monoclinic HfO2 in P2_1/c, No. 14, Lu-Ti pair (Lu(Hf)–Ti(Hf)), charge -1, atom: Lu with 7 O at 2.14 to 2.33 Å, part of the defect
functional: r²SCAN ΔSCF
remark: such values missed their lab check, which had only other elements
core-level Lu 4d binding-energy shift (relative to Lu on Hf's site at charge -1): 0.16 eV
initial-state part of the Lu 4d shift (relative to Lu on Hf's site at charge -1): 0.18 eV
final-state (screening) part of the Lu 4d shift (relative to Lu on Hf's site at charge -1): -0.02 eV